Within r2SCAN meta-GGA, a tetragonal ScHfCu₂(110) slab [P4/mmm, #123] (d_slab = 9.0 Å) is found to have a WF of 3.85 eV.
a tetragonal Hf₂Ge(101) slab [I4/mcm, #140] (d_slab = 10.3 Å) was studied in DFT (PBEsol), where its WF equals 3.60 eV.
Within r2SCAN+D3(BJ)-ATM, substitutional Bi on the S site (BiS) (next to 3 Rh) in a sheet of SbRhS₄ (x_Bi = 4.17%) (remark: doubtful) is found to have a WF of 5.56 eV.
Within DFT (PBEsol), a 2D sheet of monoclinic HfSnS₂Se₂ [Cm, #8] (layer count 2) (remark: doubtful) is found to have a WF of 6.06 eV.
a monoclinic NbAsP(100) slab [C2/m, #12] (d_slab = 8.0 Å) was studied in DFT-LDA, where its WF equals 4.72 eV.
Within DFT (PBEsol), an orthorhombic Ag₂CuSn(100) slab [Pmn2₁, #31] (d_slab = 9.2 Å) is found to have a WF of 4.59 eV.
Within r2SCAN meta-GGA, a tetragonal molybdenum monoboride(110) slab (d_slab = 4.4 Å) is found to have a WF of 4.69 eV.
Within DFT (PBEsol), a (001) slab of MoCo₂B₄ (roughly 12 Å in thickness, outermost Co sites occupied by Mn) is found to have a WF of 4.62 eV.
Within DFT (PBEsol), a monoclinic Fe₄Co(100) slab [C2/m, #12] (d_slab = 11.4 Å) is found to have a WF of 4.25 eV.
Within r2SCAN meta-GGA, the (100) surface of AgPt3Au2 [C2] (4.6 Å film) is found to have a WF of 5.38 eV.
Within DFT (PBEsol), a monoclinic NbMoAs₄(100) slab [C2/m, #12] (d_slab = 4.2 Å) is found to have a WF of 4.27 eV.
Within DFT (PBEsol), the (110) surface of TaCo2Al [P4/mmm] (7.9 Å film) is found to have a WF of 4.57 eV.
a rhombohedral Au₂In₃Sn(112̄0) slab [R3m, #160] (d_slab = 4.6 Å) was studied in DFT (PBEsol), where its WF equals 4.29 eV.
a FeB-type hafnium monosilicide(100) slab [Pnma, #62] (d_slab = 10.2 Å) was studied in DFT (PBEsol), where its WF equals 2.90 eV.
a L12 TiZn₃(111) slab [Pm3̄m, #221] (d_slab = 17.8 Å) was studied in optB86b-vdW, where its WF equals 4.08 eV.
a monoclinic Zr₂SiGe(010) slab [P2₁/m, #11] (d_slab = 7.7 Å) was studied in DFT-LDA, where its WF equals 3.52 eV.